Simulation summary

According to LDA, cubic InSnP (space group F-43m, no. 216) has an E_f of 0.36 eV atom⁻¹.
According to PET-OMat-S+D3(BJ) (machine-learned potential), triclinic BaAg2HfSeS3 (space group P1, no. 1) has an aggregate shear-wave velocity VS of 1.371 km/s and a Debye temperature from elastic wave velocities of 157.1 K.
According to PBEsol, tetragonal YGaN2 (space group I-42d, no. 122) has a theoretical band-gap energy of 2.38 eV.
At the r2SCAN level, rhombohedral Pd3Si2 (space group R-3m, no. 166) shows a lattice parameter a of 2.889 angstrom, a lattice parameter c of 29.70 angstrom, a mass per unit volume of 8.715 g cm⁻³, a mean distance to the closest neighbouring atom of 2.472 angstrom, a shortest Pd–neighbor distance in the first coordination shell of 2.444 angstrom and a longest Pd–X distance (X = first-shell neighbor) of 2.889 angstrom.
At the r2SCAN level, trigonal BaGd2O3 (space group P-3m1, no. 164) (remark: not the ground state) shows an E_f of -2.93 eV atom⁻¹.
At the PET-OMat-S (machine-learned potential) level, monoclinic Sr2CaIn3Bi6 (space group C2/m, no. 12) ([001]–[010] shear strain: +1.5%) shows a lowest zone-center optical phonon frequency (negative if imaginary) of 17.66 cm^-1.
According to LAK, tetragonal Mn4BC (space group I422, no. 97) (remark: doubtful: it includes the strain energy of another functional's geometry) has an energy relative to the composition-weighted average of Mn2B and Mn2C in their I4/mcm forms of 235.1 meV per atom.
According to HSE06, tetragonal WMoGa (space group I4mm, no. 107) has a B0 of 227 GPa.
According to r2SCAN, hexagonal Ta2NbN3 (space group P-62c, no. 190) has an E_f of -1.35 eV atom⁻¹.
According to MACE-MPA-0 (machine-learned potential), orthorhombic Ni2InSn (space group Cmcm, no. 63) (remark: without LO-TO splitting) has an ω_max(Γ) of 190 cm^-1.
At the LDA level, rhombohedral CsNa2LaCl6 (space group R3, no. 146) (remark: doubtful) shows a direction-averaged hole mass mh (harmonic mean) of 2.358 m_e.
At the HLE17 level, CuAu-ordered GaAlN2 (space group P-4m2) (at 7.5 GPa) shows a theoretical band-gap energy of 3.63 eV.
According to BEEF-vdW, rhombohedral Rb4MgP2 (space group R-3m, no. 166) has a theoretical minimum direct energy gap of 0.543 eV.
According to AM05, Zr2NiGe (space group P21/m) has a density of states within about 0.2 eV of the Fermi energy of 0.973 states/eV per atom.
According to r2SCAN+rVV10, rhombohedral BiIn3Te6 (space group R3m, no. 160) has a mean atomic volume of 32.0 Å3/atom.
At the PBEsol level, tetragonal B5N4Sb (space group I-4, no. 82) (remark: without LO-TO splitting) shows an ω_max(Γ) of 968 cm^-1.
At the r2SCAN level, cubic W3Co (space group Pm-3n, no. 223) shows a density of states within about 0.4 eV of the Fermi energy of 0.753 states/eV per atom, a spin polarization P close to the Fermi level of -20.60 %, an ω_max(Γ) of the simulation cell of 265.0 cm^-1 and a largest atomic spin magnetic moment of 1.683 μ_B.
At the PBEsol level, tetragonal Mg2Zr2Al (space group I4/mmm, no. 139) shows a lowest zone-center optical phonon frequency (negative if imaginary) of 103.2 cm^-1.
At the rev-vdW-DF2 level, rhombohedral Zn2SnSiO6 (space group R3, no. 146) (remark: doubtful) shows a direction-averaged hole mass mh (harmonic mean) of 2.181 m_e.
At the PBEsol level, tetragonal Ga2SiS (space group I-42d, no. 122) (uniaxial ε_[100] = +2%, ε⊥ = 0) (remark: without LO-TO splitting) shows an ω_max(Γ) of 393 cm^-1.
According to mTASK, trigonal TiSn2Te6 (space group P-31m, no. 162) (remark: doubtful) has a density of states within about 0.2 eV of the Fermi energy of 0.553 states/eV per atom.
At the HSE06 level, Ta3NbAs4Se4 (space group Pm) shows a mean atomic volume of 19.0 Å3/atom.
According to optPBE-vdW, Mn2AlGe (space group I4mm) (+1% uniaxial strain along [110]) has a Fermi-surface average of vF of 1.843 10⁵ m/s, an E(ε) − E(0) of 0.905 meV per atom and a σ (uniaxial, tension positive) of 2.232 GPa.
According to HSE06, tetragonal SrGeN2 (space group I-42d, no. 122) has a lattice parameter a of 5.619 angstrom, a lattice parameter c of 7.245 angstrom, a mass per unit volume of 5.468 g cm⁻³ and a mean distance to the closest neighbouring atom of 2.049 angstrom.
At the r2SCAN level, rhombohedral YSc3C2 (space group R-3m, no. 166) shows an E_f of -0.58 eV atom⁻¹.
According to PET-OMat-S+D3(BJ) (machine-learned potential), tetragonal Zn5S2SeTe2 (space group I-4m2, no. 119) has a mean atomic volume of 23.4 Å3/atom.
According to r2SCAN, tetragonal Cu2HgPbS4 (space group I-42m, no. 121) (at 4 GPa) has a mean atomic volume of 21.0 Å3/atom.
According to SevenNet-l3i5 (machine-learned potential), Mg2ZnCdTe4 (space group Pm) (-1.2% biaxial strain in the (001) plane) has a mean atomic volume of 33.4 Å3/atom.
According to PET-OMAD-S (machine-learned potential), B1 aluminium nitride (+1.6% strain applied along the [111] axis) has an E(ε) − E(0) of 4.121 meV per atom and a σ (uniaxial, tension positive) of 9.901 GPa.
According to HSE06+D3(BJ), monoclinic SO3 (sulfur(VI) oxide) (space group P2_1/c, no. 14) (biaxially strained by +1.5% in the (001) plane) (remark: without LO-TO splitting) has an ω_max(Γ) of 1562 cm^-1.
At the PBEsol level, tetragonal GaAl6BN8 (space group P-4m2, no. 115) (remark: doubtful) shows a direction-averaged hole mass mh (harmonic mean) of 0.633 m_e.
At the PBEsol level, monoclinic Pb4Cd2S3Se3 (space group C2/m, no. 12) (+0.75% strain applied along the [010] axis) shows a lowest zone-center optical phonon frequency (negative if imaginary) of -32.77 cm^-1.